Simulation summary

| compound | space group | functional | optical absorption edge at 1 μm⁻¹ (direct transitions only) [eV] | computed absorption edge offset above Eg [eV] | optical absorption edge at 10 μm⁻¹ (direct transitions only) [eV] | 589 nm absorption coefficient due to k-conserving transitions [per μm] | ideal solar cell efficiency for a 0.5 μm thick absorber with direct absorption only [%] |
|---|---|---|---|---|---|---|---|
| tetragonal RbLaTiO4 | P4/nmm, #129 | r2SCAN shifted to the HSE06 gap | 4.26 | 0.20 | 5.33 | 0.00 | 0.0 |